Q: What does PET-OMat-S (machine-learned potential) give for AuPdTaMg [P4mm]?
A: The lowest optical phonon at the zone centre (negative if imaginary) is 79.25 cm⁻¹.

Q: What does MACE-MPA-0 (machine-learned potential) give for AgCS3 [R-3c] (remark: doubtful: it relaxed to a cell whose proportions differ from the given one's by over 8%)?
A: The lowest optical phonon at the zone centre (negative if imaginary) is 39.71 cm⁻¹.

Q: What does r2SCAN+D3(BJ) give for carbon bisulfide [Pnma] (at 1.5 gigapascals)?
A: The lowest optical phonon at the zone centre (negative if imaginary) is 31.56 cm⁻¹.

Q: What does DFT-PBEsol give for CaPt2Al [P4/mmm]?
A: The lowest optical phonon at the zone centre (negative if imaginary) is 79.48 cm⁻¹.